compound & symmetry & case & theory & remark & result \\
\hline
TaMgGe & - & (001)-oriented film, about 14 Å thick (on the ordered crystal's own axes), with Cd for the outermost Mg & SOGGA & - & N(E) within ~0.2 eV of E_F 0.590 states/eV per atom \\
GaY₈Ge₃Te₄ & R-3m, rhombohedral & germanium-site tin, 1 in 6 & r²SCAN & - & N(E) within ~0.4 eV of E_F 0.396 states/eV per atom \\
YInBi2 & - & (110) film, about 9 Å thick, with Lu for the outermost Y & r²SCAN & - & workfunction 3.9 eV \\
W2ReMoS6Se2 & - & sheet & BLYP & doubtful: it includes the strain energy of another functional's geometry & enthalpy of mixing from the two-dimensional end members WMoS₃Se and WReS₃Se of the same structure type 1.996 meV per atom \\
Al₉Cu₄Ni₂ & P-3m1, trigonal & neutral nickel self-interstitial, 45-atom cell, from the pure elements & BLYP & doubtful: it includes the strain energy of another functional's geometry & energy of formation -0.6 eV \\
Co₆Hf₂B & P4/mmm, tetragonal & neutral vacancy on the boron sublattice, 36-atom cell & HISS & - & N(E) within ~0.4 eV of E_F 0.292 states/eV per atom; spin polarization ratio near the Fermi energy 14.85 %; total spin moment m_s of the cell 27.95 μ_B; maximum site-projected spin moment 1.788 μ_B \\
tetragonal spinel GeCu₂O₄ & - & copper-site selenium, 1 in 8 & r²SCAN & not the ground state; doubtful & calculated largest spacing between adjacent energy levels near the Fermi level 0.503 eV \\
Y2GeSb & Cmcm & (001) surface, 4.1 Å film & HSE & - & calculated E_g (direct) 0.985 eV \\